Ru(0001) with 6.0 Cl per nm² on its terrace, etch step *RuOCl + *Cl → RuOCl2(g) (the Ru is an adatom, and takes Cl from the terrace), 1.01 nm² cell | RPBE//r2SCAN+rVV10 (remark: not checked against measurements; its electronic state is in doubt; the open-shell product is less sure) | net reaction energy after product desorption: 2.14 eV | E_des(product): 2.18 eV
dissociation of adsorbed cyclo[CCH₂CH₂CH(O)CHCH₂CH₂CH] into cyclo[CCH(O)CH₂CH₂CCHCH₂CH₂]* and H* on Rh(111) | optB88-vdW//rev-vdW-DF2 (remark: not checked against measurements) | energy change of the surface reaction, each species adsorbed on its own: -0.34 eV
splitting of Si(CH₃)₃(OH)* into co-products Si(CH₃)₃* and OH* on the (110) face of molybdenum | r2SCAN+rVV10//rev-vdW-DF2 (remark: not checked against measurements) | energy change of the surface reaction, each species adsorbed on its own: -0.88 eV
NH₂/NH-terminated amorphous Si₃N₄ (4.3 NH₂/nm², 4.3 NH/nm²), reaction [C6H4N3]* + Mo(CO)6 → [C6H4N3]Mo(CO)5* + CO at a full inhibitor layer of benzotriazole (bound by benzotriazole + NH2* → C6H4N3* + NH3; 3.4 per nm²), less one molecule per cell,, 1.16 nm² cell | optB88-vdW//r2SCAN+rVV10 (remark: not checked against measurements; its edge-sharing tetrahedra may be unusually reactive; one patch of a glass that a learned potential made; the slab has a lower form) | energy change of reaction from isolated reactants to adsorbed products: 0.07 eV
reaction Ti(N(CH3)2)2Cl* → Ti(N(CH3)2)Cl* + N(CH3)2* on Si-terminated C54-TiSi2(111) | RPBE//rev-vdW-DF2 (remark: this method puts whole depositions too far uphill) | energy change of the surface reaction, each species adsorbed on its own: -0.20 eV
amorphous SiO₂ film surface with an areal OH density of 4.1/nm², reaction Ru(C6H6)(chd) → Ru(C6H6)* + chd (Ru(C6H6)(chd) = (benzene)(1,3-cyclohexadiene)ruthenium) at a full inhibitor layer of bis(dimethylamino)dimethylsilane (bound by SiMe2(NMe2)2 + H* → SiC4H12N* + C2H7N; 2.1 per nm²), 1.45 nm² cell | optB88-vdW//r2SCAN+rVV10 (remark: not checked against measurements; includes a rearrangement of the surface; one patch of a glass that a learned potential made; the slab has a lower form) | overall energy change of reaction from isolated reactants to isolated products: 3.33 eV
F-covered W(110) (0.9 F atoms per nm² on the terrace), etch step *WF + *F → WF2(g) (the W is an adatom, and takes F from the terrace), 1.13 nm² cell | r2SCAN+rVV10 (remark: not checked against measurements) | net reaction energy after product desorption: 6.29 eV | ΔE_rxn before desorption of the products: -0.23 eV | E_des(product): 6.52 eV
reaction H2* → 2 H* on Ni-terminated δ-Ni2Si(100) (axes b < a < c) | r2SCAN+rVV10//rev-vdW-DF2 (remark: not checked against measurements) | energy change of the surface reaction, each species adsorbed on its own: 0.05 eV
the reaction Zn(C2H5)(hfac)* → Zn(hfac)* + C2H5* on Ir(111), hfac: hexafluoroacetylacetonate | RPBE//rev-vdW-DF2 (remark: this method puts whole depositions too far uphill) | energy change of the surface reaction, each species adsorbed on its own: -0.38 eV
amorphous HfO₂ film surface with an areal OH density of 6.7/nm², reaction Ru(C6H6)(chd) → Ru(C6H6)* + chd (Ru(C6H6)(chd) = (benzene)(1,3-cyclohexadiene)ruthenium), 1.19 nm² cell | rev-vdW-DF2//r2SCAN+rVV10 (remark: not checked against measurements; one patch of a glass that a learned potential made) | energy change of reaction from isolated reactants to adsorbed products: 1.33 eV | overall energy change of reaction from isolated reactants to isolated products: 1.95 eV | energy of desorption of the volatile product: 0.62 eV
Ta(CO)₄(ads) → Ta(CO)₃(ads) + CO(ads) on TaSi₂(101̄2) with Si termination | rev-vdW-DF2 (remark: this method puts whole depositions too far uphill; the surface itself rearranges) | energy change of the surface reaction, each species adsorbed on its own: -0.54 eV
bare (100) face of TiN, reaction PhSH → SH* + C6H5* (PhSH = benzenethiol), 1.16 nm² cell | RPBE//r2SCAN+rVV10 (remark: not checked against measurements) | energy change of reaction from isolated reactants to adsorbed products: 0.04 eV
AlClI(ads) → AlCl(ads) + I(ads) on Al-terminated γ-TiAl(110) | RPBE//rev-vdW-DF2 (remark: this method puts whole depositions too far uphill) | energy change of the surface reaction, each species adsorbed on its own: 0.12 eV
the reaction Al(C2H5)Cl2* → Al(C2H5)Cl* + Cl* on Al/Ni-terminated NiAl(110) | r2SCAN+rVV10//rev-vdW-DF2 (remark: this method puts whole depositions too far uphill) | energy change of the surface reaction, each species adsorbed on its own: 0.18 eV
surface decomposition of CH₃F* to CH₃* + F* on the Si termination of tetragonal-phase WSi₂(112) | rev-vdW-DF2 (remark: not checked against measurements) | energy change of the surface reaction, each species adsorbed on its own: -3.10 eV
MoOCl₄* + SiI₃* → MoOCl₃* + SiClI₃* step on the (110) surface of Mo₃Si with Si termination | RPBE//rev-vdW-DF2 (remark: this method puts whole depositions too far uphill) | energy change of the surface reaction, each species adsorbed on its own: 0.13 eV
Si(100)-(2×1), with one H on each dimer atom, reaction Si-H* + SnCl4 → Si-SnCl3* + HCl, 1.18 nm² cell | ωB97M-V//r2SCAN+rVV10 (remark: not checked against measurements) | overall energy change of reaction from isolated reactants to isolated products: -0.38 eV
wurtzite-type CoO(0001) surface with a bridging OH coverage of 5.7 nm⁻² (model of the native oxide of Co), reaction OH* + H2 → H* + H2O, 1.40 nm² cell | r2SCAN+rVV10 (remark: not checked against measurements) | energy change of reaction from isolated reactants to adsorbed products: 0.04 eV | overall energy change of reaction from isolated reactants to isolated products: 1.33 eV | overall reaction energy, separated reactants to separated products (annealed surface): 0.99 eV | energy of desorption of the volatile product: 1.29 eV
non-crystalline SiC hydrogenated to 42 at.% H (cell formula Si₄₀C₄₄H₆₀), reaction Si-Si + H2O → Si-OH + H-Si of one molecule with one Si-Si bond, at one 2.4 Å bond picked for a low transition state, with the attacked Si bonded to 3 C and 1 Si, and the leaving Si to 3 C and 1 Si at angles of 96°, 101° and 118° to the bond | r2SCAN+rVV10 (remark: this method missed its lab check on reaction energies; the glass is a bond-switching model) | product-state energy with the free molecule plus empty glass as the zero of energy (negative = more stable): -0.38 eV
reaction between an adsorbed hydrogen atom and adsorbed Ru(CH₃CH(CH₂)CH₃)Cl(CO)₃ yielding surface-bound RuCl(CO)₃ and CH₃CH(CH₃)CH₃ on the aluminum-terminated RuAl(100) surface | rev-vdW-DF2 (remark: this method puts whole depositions too far uphill) | energy change of the surface reaction, each species adsorbed on its own: -0.94 eV